DFT results

DFT-r2SCAN predicts that a (001)-oriented BaCu5Si3 surface [Cmcm] has a surface energy σ of 1.16 J m⁻².